Computed values

[DFT-r2SCAN] ScTaTiFe3 in I4/mmm: density of states within about 0.4 eV of the Fermi level = 0.473 states/eV per atom, highest zone-centre vibration of the computed cell = 336.2 cm⁻¹, energy of mixing from ScTi2Fe3 and ScTa2Fe3 in the P4/mmm structure = -19.75 meV/atom
[DFT-HSE06] SrZrSO6 in P312, +3.6% shear strain between [11-20] and [0001]: calculated band gap = 3.94 eV